Computed values

Task: estimate the PBE result for ordered AlIn0.5Ga0.5O3 [R3] (remark: doubtful).
Answer: hole effective mass (harmonic mean over directions) 1.655 m0

Q: What does PBEsol give for a neutral Cu-on-Ni antisite in NiCu [P4/nmm] (32-atom supercell)?
A: The maximum spin magnetic moment on a single atom is 0.385 μ_B.

Q: What does PBEsol give for ordered HfNi4As1.5P0.5 [Amm2]?
A: The enthalpy of formation is -0.6 eV/atom.

Q: What does PBE give for FeSi-type CrSi?
A: The magnetization M is 0.2 Bohr magnetons per atom.

Task: estimate the HSE06@PBE result for substitutional C on the N site (next to 1 Ge and 2 Si) in ordered Ge0.5Si2.5N4 [I-4] (substituted fraction x = 1/16).
Answer: computed HOMO-LUMO energy gap ΔE_HL 2.274 eV, total spin moment per cell 1 μ_B and maximum spin magnetic moment on a single atom 0.229 μ_B

Q: What does LDA give for substitutional Cr on the vanadium site in VO2(R) (substituted fraction x = 1/8)?
A: The lattice constant a is 4.521 Å, the unit-cell edge length c is 2.728 Å, the average distance from the impurity site to the 6 nearest atoms is 1.890 Å and the volume change per atom is -0.359 %.

Task: estimate the PBEsol result for a two-dimensional (2D) nanosheet of HfPtSe3Te.
Answer: lattice constant a 3.724 Å, b lattice parameter 12.25 Å and thickness d from the bottommost to the topmost atom 3.738 Å

When CdF2 (Fm-3m) is measured, the band gap is 8.0 eV (approximate value).
Task: estimate the PBE0@PBE result for fluorite CdF2.
Answer: computed energy band gap 5.7 eV

Task: estimate the r²SCAN+D3(BJ) result for NbWS4 [Pmma].
Answer: mean density of states in a window of roughly ±0.4 eV centred on E_F 0.437 states/eV per atom

Task: estimate the LDA result for Ni substituting for Pt in Pt2Al3 [P-3m1] (1 in 12) (remark: doubtful: it includes the strain energy of another functional's geometry).
Answer: substitution energy E_sub 1.1 eV

Q: What does PBE+D3 give for substitutional As on the Se site (site 1 of 2) in ordered In0.25Ga0.75Te0.5Se0.5 [P3m1] (25% As doping) (remark: doubtful)?
A: The total spin moment per cell is 0.000 μ_B and the maximum spin magnetic moment on a single atom is 0.000 μ_B.

Task: estimate the PBE result for a (0001)-oriented surface of corundum-type V2O3 (4.8 Å slab).
Answer: magnetization M 0.8 Bohr magnetons per atom